crystal & space group & system & method & result \\
\hline
Sb4TeSe3Cl4 & P3m1, trigonal & under biaxial strain of -0.8% in the (0001) plane & rVV10 & E_strained − E_unstrained 0.708 meV/atom; average in-plane normal stress (+ tensile, − compressive) -0.486 GPa \\
wurtzite AlAs & P63mc & -1% uniaxial strain along [0001] & GFN1-xTB (tight binding) & E_strained − E_unstrained 0.800 meV/atom; applied uniaxial stress (σ > 0 for tension) -1.184 GPa \\
Hf4BC3 & Pm-3m, cubic & +1.6% axial strain in the [111] direction & PET-MAD-S 1.6 (machine-learned potential) & E_strained − E_unstrained 3.391 meV/atom; applied uniaxial stress (σ > 0 for tension) 5.426 GPa \\
AlAgS2 & Pna21, orthorhombic & +3% strain along [001], no Poisson relaxation & DFT-PBEsol & E_strained − E_unstrained 7.226 meV/atom; applied uniaxial stress (σ > 0 for tension) 3.671 GPa \\
Al2Sr3O6 & I4/mmm, tetragonal & (100) biaxial strain, ε_∥ = +2.4%, ε_⊥ = 0 & rigid-ion Morse (force field) & E_strained − E_unstrained 10.54 meV/atom; average in-plane normal stress (+ tensile, − compressive) 5.055 GPa \\
Nb7Cu & I4/mmm & +3.6% shear strain between [001] and [100] & PET-OMAD-S (machine-learned potential) & E_strained − E_unstrained 1.807 meV/atom; shear component of the stress tensor 0.975 GPa \\
Ir8Ni & I4/mmm & +1% biaxial strain in the (110) plane & GFN1-xTB (tight binding) & E_strained − E_unstrained 2.159 meV/atom; average in-plane normal stress (+ tensile, − compressive) 2.109 GPa \\
pre-perovskite PbTiO3 & I4/m & -3.6% uniaxial strain along [001] & DFT-PBEsol & E_strained − E_unstrained 9.305 meV/atom; applied uniaxial stress (σ > 0 for tension) -5.404 GPa \\
CoCsCl3 & P63/mmc, hexagonal & (0001) biaxial strain, ε_∥ = +2.25%, ε_⊥ = 0 & MACE-MPA-0 (machine-learned potential) & E_strained − E_unstrained 2.548 meV/atom; average in-plane normal stress (+ tensile, − compressive) 0.584 GPa \\
WTl2Br6 & Fm-3m, cubic & under biaxial strain of -1% in the (111) plane & PET-OMat-S (machine-learned potential) & E_strained − E_unstrained -0.764 meV/atom; average in-plane normal stress (+ tensile, − compressive) -0.326 GPa \\
BiZnSrF & P4/nmm, tetragonal & under biaxial strain of +1.5% in the (001) plane & r2SCAN+SOC & E_strained − E_unstrained 2.583 meV/atom; average in-plane normal stress (+ tensile, − compressive) 1.184 GPa \\
C15 Co2Nb & - & -3% axial strain in the [001] direction & DFT-r2SCAN & E_strained − E_unstrained 10.59 meV/atom; applied uniaxial stress (σ > 0 for tension) -8.977 GPa \\